Computed values

## KCdCl3 [Pnma], (0 0 1) surface, top layer Cl, then Cd, from the bulk band edges
r²SCAN+rVV10 results
electron affinity: 3.91 eV

## Sr2FeTaO6 [P21/c], (001) surface, ending in Sr2O2 over 2 O, from the bulk band edges
HSE06 hybrid DFT results
electron affinity: 1.01 eV